RuAl(110) surface carrying 1.0 F atoms per nm² on its terrace, etch step *RuF + *F → RuF2(g) (the Ru is an adatom, and takes F from the terrace), 1.00 nm² cell / RPBE//r2SCAN+rVV10 (remark: not checked against measurements; its electronic state is in doubt; r2SCAN+rVV10's magnetism here may be an artefact; the open-shell product is less sure; the product is barely a minimum) / desorption energy of the gaseous product 2.85 eV
HfZrO4 (space group Pc), La on Zr's site next to La on Zr's site, polar orthorhombic phase, Hf and Zr in alternate (001) planes, charge -1, spin 1/2, about C1 symmetry, nucleus: Zr with 7 O at 2.02 to 2.28 Å, 2.12 Å from the atom with the most spin / PBEsol on HSE06 geometries (remark: this charge is never the stable one; the isotropic part lacks core polarization) / axial ⁹¹Zr hyperfine coupling b (A∥ = a + 2b) -0.79 MHz
amorphous Ga-Zn oxide (Ga:Zn = 5:1), O atom (bonded to 3 Ga and 1 Zn; 3.19 Å from the defect) at interstitial H (charge -1; as a hydroxyl; nearest metals Zn at 2.5 Å, Ga at 2.5 Å, Zn at 2.6 Å, Ga at 2.8 Å and Ga at 3.0 Å) / r²SCAN (remark: not checked against measurements; a learned potential made the glass; metals trap two of the electrons; without the cell's charged background, about 0.2 eV higher per unit of positive charge; with the core hole its sign may differ) / initial-state O 1s binding-energy shift (relative to its element's mean in the defect-free film) -0.21 eV / initial-state O 1s binding-energy shift (relative to the same atom without the defect) -0.12 eV
reaction Si3H8* → SiH3SiH2* + SiH3* on Ni-terminated δ-Ni2Si(100) (axes b < a < c) precovered with 5.7 Cl per nm², 1.05 nm² cell / RPBE//rev-vdW-DF2 (remark: not checked against measurements; an adsorbed state may be short-lived; it may split as it lands; the layer rearranges into a higher form than its reference, and a lower one may exist; an adsorbate has partly split) / reaction energy (each species adsorbed separately) -0.53 eV
H diffusion along the coincidence interface of Ru(0001) with TiN(001), matched at 16:11 surface cells, rotated by 4.3°, TiN strained by 3.1% and -0.2% / GGA-PBEsol (remark: the same calculation in r2SCAN missed its lab check; an idealized interface) / migration barrier of the interstitial H (along [2-1-10]) 0.52 eV / migration barrier of the interstitial H (along [01-10]) 0.52 eV
intermediate of the gas-phase reaction MoH2Cp2 + Si(OCH3)(OSiH3)3 → MoH(OSi(OSiH3)3)Cp2 + CH4, singlet, whose only reacting bonds are the old Mo-H and the new C-H; second reactant: a molecular model of a methoxy group; surface modeled: silica / ωB97X-D3(BJ) / entropy at 298 K and 1 bar relative to the separated reactants -200.3 J/(mol K) / Mo-C distance (additional bond between the two reactants) 2.67 Å / Mo-C Mayer bond order (additional bond between the two reactants) 0.38 / total Hirshfeld charge on the first reactant's atoms 0.73 e
outward hydrogen transport at the (10-10)-oriented ruthenium surface, the most weakly bound atom of an adsorbed layer of 14.4 H atoms/nm² (10 per cell), with the others left on the surface, from its most stable site 2.15 to 4.3 Å deep to that up to 2.15 Å deep / rev-vdW-DF2 (remark: not checked against measurements) / overall barrier (without zero-point energy) 0.78 eV / zero-point correction to the barrier 0.05 eV / rate prefactor (300 °C) 8.9e+12 s⁻¹
rutile SnO<sub>2</sub>, vacancy on the oxygen sublattice paired with a substitutional gallium impurity at the tin site, charge +2, spin 1/2, about Cs symmetry, nucleus: O with 1 Ga at 2.19 Å and 2 Sn at 2.20 to 2.21 Å, with the most spin / HSE / principal ¹⁷O hyperfine value (smallest in size) 78.6 MHz / principal ¹⁷O hyperfine value (middle in size) 79.1 MHz / principal ¹⁷O hyperfine value (largest in size) -318 MHz / core-polarization part of the isotropic ¹⁷O hyperfine coupling 115 MHz
amorphous Ga-Zn-O with Ga:Zn = 2:1, O atom (bonded to 2 Ga and 1 Zn at 1.85 to 1.90 Å) (the higher in coupling of 2 such), defect-free, quenched sample 3 / r2SCAN with semicore states (remark: such values missed their lab check; a learned potential made the glass) / quadrupole coupling C_Q of ¹⁷O 5.76 MHz
chlorine segregated at the Cu(111)∥W(110) coincidence interface, substituting on the most compressed Cu site, one solute atom per 1.11 nm², matched at 10:8 surface cells, rotated by 5.3°, W strained by -0.3% and -2.3% / r²SCAN (remark: not checked against measurements; an idealized interface, with no sites tried inside the W) / segregation energy from a substitutional site in bulk Cu (negative if bound) -0.05 eV
TiSi (space group Pnma), rhenium in an interstitial position / RPBE on r2SCAN geometries (remark: not checked against measurements; it pushes an atom of Si off its site) / solution energy (against bulk Re) 4.75 eV
(101)-oriented alpha-cristobalite SiO<sub>2</sub> with 4.9 Q3 Si-OH surface sites per nm², band of the Si-O stretch of O bonded to In and Si (one mode per cell) at the reacting site after the step In-O-H* + HfCl4 → In-O-HfCl3* + HCl (earlier: InMe3 binds at O-H and loses Me as CH4, then H2O replaces the grafted group's Me with OH, releasing CH4 (twice)), 1.6 nm² cell / GGA-PBEsol (remark: not checked against measurements; another conformer than in r2SCAN+rVV10; the product may have lower forms) / infrared intensity (per cell, field normal to the surface) 160 km/mol
amorphous In-Ga-Zn oxide (In:Ga:Zn = 1:4:1), Ga atom (neighbours O at 1.83, 1.83, 1.86 and 1.97 Å; nearest metal Zn at 3.08 Å; 2.37 Å from the defect) at interstitial H (charge +1; as a hydroxyl; nearest metals Ga at 2.4 Å, Ga at 2.4 Å, Ga at 2.7 Å, In at 3.1 Å and Ga at 3.1 Å) / r²SCAN (remark: such values missed their lab check; a learned potential made the glass) / quadrupole coupling C_Q of ⁷¹Ga 25.9 MHz / field-gradient asymmetry η 0.30
AlAs (F-43m) at 6.25% Ge occupancy of the Al site (1.4×10²¹ Ge atoms per cm³), periodic array of neutral dopants, at the undoped r2SCAN lattice, no spin-orbit coupling / r²SCAN (remark: not checked against measurements; its carriers are neither clearly free nor bound) / calculated mean energy of the majority-spin Ge s level in the gap (above the valence band edge) 1.68 eV / calculated bottom of the majority-spin Ge s level in the gap (above the valence band edge) 1.40 eV / calculated top of the majority-spin Ge s level in the gap (above the valence band edge) 1.79 eV / filling of the majority-spin Ge s level in the gap 86 % / share on Ge of the majority-spin Ge s level in the gap 30 %
an O vacancy near the interface of SiO2 on 4H-SiC(1-100), 2.0 Å into the amorphous SiO2 from interface 1, at a site bonded to 2 Si / HSE (remark: one site in one model; one charge is only metastable; this method missed its lab check) / vertical level above valence band of 4H-SiC (charge +2 to +1) 2.12 eV / relaxation energy after the vertical transition (charge +2 to +1) 2.20 eV / mass-weighted displacement ΔQ between the charge states (+2/+1) 6.6 amu^½ Å
splitting of the silicon model compound SiF<sub>3</sub>-Si(OH)<sub>3</sub> at the Si-Si bond by the HF<sub>2</sub>⁻ anion in water, 3 further explicit waters, etchant at 1 mol/L, associative path / r2SCAN-D4/SMD//B3LYP-D4 (remark: this method missed its lab check) / Gibbs energy of the fourth transition state relative to the separated reactants (2 H transfers, 25 °C) 18.0 kJ/mol / Gibbs energy of the product complex relative to the separated reactants (25 °C) -187.9 kJ/mol